β-cristobalite AlPO4 (F-43m): calculated and measured properties

Lattice constant a: calculated: hybrid DFT (HSE06) 7.474 Å | measured: 7.21 Å (high-cristobalite, high-temperature form)